Calculated properties

r2SCAN on r2SCAN+rVV10 geometries predicts that intact adsorbed PH3 on Ru(0001), with a full layer of H in fcc hollows (coverage 0.99 per nm²) has a work function with the adsorbate of 4.18 eV.
r2SCAN on r2SCAN+rVV10 geometries predicts that intact adsorbed AlCl3 on Si-terminated bare CoSi2(111) surface (outermost trilayer Si-Co-Si) (adsorbed at an areal density of 0.91/nm²) has a work function with the adsorbate of 5.39 eV.